Computed values

- ordered W0.25Mo0.75Te2 (#25), ε_[100] = +0.5%, uniaxial: rev-vdW-DF2 volume 25.5 Å³/atom
- In4Ga2P5As (#6), (100) biaxial strain, ε_∥ = +2%, ε_⊥ = 0: DFT-PBE E_strain 8.040 meV per atom, average of the two in-plane principal stresses (tension taken as positive) 2.531 GPa
- EuPbSeTe (#160), ε_biax = -1.5% in the (0001) plane: SevenNet-0 (machine-learned potential) volume 32.4 Å³/atom
- Mg2CrWO8 (Amm2): DFT (LDA) theoretical smallest valence-to-conduction band gap at the same k-point 2.589 eV
- Cd4SSe2Te (#6), ε_[010] = -0.75%, uniaxial: HSE06@PBE theoretical smallest valence-to-conduction band gap at the same k-point 0.919 eV
- WSeTe (#187), ε_biax = +2% in the (0001) plane: rev-vdW-DF2 cell parameter a 3.484 Å, c-axis length 26.95 Å, ρ 9.151 g/cc, nearest-neighbor distance averaged over all atoms 2.643 Å, minimum first-shell distance around Se 2.576 Å, d_max from Se to its first coordination shell 2.585 Å
- Ga3AlN3Sb (#25): DFT (r2SCAN) volume 15.8 Å³/atom
- Cs2HgF4 (#139): DFT (LDA) theoretical energy gap 1.86 eV
- calcite-type LuBO3: MS2 m_h* (harmonic average over directions) 1.290 m₀
- LaTiO3 (#156): DFT-PBEsol (remark: doubtful: it includes the strain energy of another functional's geometry) E_f -2.91 eV atom⁻¹
- AlBNAs (#187): DFT (LDA) volume 15.1 Å³/atom
- ordered NaBa1.5Sr1.5 (#160): AM05 density of states within about 0.2 eV of the Fermi energy 1.186 states/eV per atom
- ordered Ge0.9375Si0.0625 (#156), ε_biax = -2.4% in the (0001) plane: GFN1-xTB (tight binding) E_strain 12.93 meV per atom, average of the two in-plane principal stresses (tension taken as positive) -3.676 GPa
- NbTi3C4 (#47), ε_biax = -1.2% in the (001) plane: PET-OMAD-S (machine-learned potential) volume 10.0 Å³/atom
- Bi2Se3, 2D slab: HSE06@PBE theoretical energy gap 1.37 eV
- InGaAl2O6 (#155), R32-ordered, unlike-pair fraction 100%: DFT-PBE (remark: doubtful: it includes the strain energy of another functional's geometry) energy relative to the R3 ordering 22.87 meV per atom